Simulation summary

Crystal	Symmetry	Case	Functional	Remark	Substitution energy E_sub [eV]
rhombohedral Ga7P6As	R3m, #160	point defect Si_Ga (site 6 of 7), 1 in 21	PBEsol+D3(BJ)	doubtful: it includes the strain energy of another functional's geometry	1.3
2H-TaSe2	P63/mmc	Te substituting for Ta, 1 in 8	HSE06+D3(BJ)	doubtful: this method may have relaxed the cell to another structure than the given one	4.0